Computed values

When a Xe atom (no bond to the surface) of reacted XeF2 (split into Xe (with no bond to the surface) and 2 × F (on La)) on hydroxylated hexagonal La2O3(0001), with 10.0 OH per nm² (coverage 0.83 per nm²) is calculated with r2SCAN on r2SCAN+rVV10 geometries (remark: one of several forms of this termination; the surface is metastable, as it has a lower form; other products may be lower; a little less sure, as it converged slowly), the Bader charge of Xe (with the core hole, counting its charge) is 0.96 e and the adsorbate's gain of Bader electrons with the core hole (which overstates the charge transfer) is 0.08.